DFT results

Crystal	Space group	Theory	Intraband plasma frequency [eV]	rms electron group velocity at EF [×10⁵ m/s]	ρ0λ product [×10⁻¹⁶ Ω m²]	Lowest free-carrier plasma energy [eV]	Drude plasma energy (maximum over directions) [eV]	ρλ product along the best axis [×10⁻¹⁶ Ω m²]
tetragonal Ti8Cu3Zn	P4/mmm, no. 123	DFT-r2SCAN	2.73	2.98	21.2	1.92	3.06	16.4
double perovskite Sr2CuOsO6	-	r2SCAN+U	1.60	1.72	35.9	1.42	1.68	35.4
rhombohedral Hf8C5	R-3m, no. 166	DFT-r2SCAN	2.34	3.30	32.3	2.33	2.37	32.2
orthorhombic Sr6NiZn	Amm2, no. 38	DFT-r2SCAN	2.20	3.35	36.1	2.17	2.25	34.0